a-InGaZnO₄, O atom (bonded to 1 Ga and 2 Zn at 1.80 to 1.95 Å), undefected host, quenched structure no. 2 by LAK on r2SCAN geometries (remark: such values missed their lab check; a learned potential made the glass) -> NQCC C_Q for ¹⁷O 4.58 MHz